Computed values

- La8As5P (I-4), K substituting for La (9-fold site), 1 in 16: GGA-PBEsol (remark: doubtful) substitution energy 1.52 eV